formula & space group & functional & bulk modulus B_0 [GPa] \\
\hline
Sc3Ru5Si2 & P4/mbm & DFT-r2SCAN & 176 \\
Pd7CuP2 & I4/mmm & DFT-r2SCAN & 173 \\
TiNiIrGa & I-4m2 & DFT-r2SCAN & 216 \\
BaSr2WO6 & P21/c & DFT-r2SCAN & 100 \\
BaBPO5 & P3121 & DFT-r2SCAN & 89 \\
V6RhAl & Pm-3 & DFT-r2SCAN & 204 \\
DyMoC2 & Pnma & DFT-r2SCAN & 210 \\
CaAgAl3 & Cmcm & DFT-r2SCAN & 70 \\